Q: What does r²SCAN give for Fe4MnSiB2(101) surface (I4/mcm, no. 140) (top layer half a layer of Si, then Fe)?
A: The workfunction is 4.40 eV.

Q: What does HSE give for a N_{As}-B_{Ga} pair in cubic gallium arsenide?
A: The total magnetic moment in charge state 0 is 0 Bohr magnetons.

Q: What does r²SCAN+rVV10 give for BeZn3Te4(110) surface (P-43m, no. 215) (top layer Te, then 2 Zn and, on the other side, top layer ZnBeTe2, then Te)?
A: The surface energy averaged over both terminations is 0.46 J m⁻², the bulk CBM minus lowest unoccupied surface-state energy is 0.16 eV and the mean tensile surface stress averaged over in-plane directions is 0.3 N/m.

Q: What does HSE give for the (010) surface of Cs2Mn(SO4)2·6H2O (P21/c) (ending in O over OH, from the bulk band edges)?
A: The conduction band minimum below the vacuum level is 1.04 eV.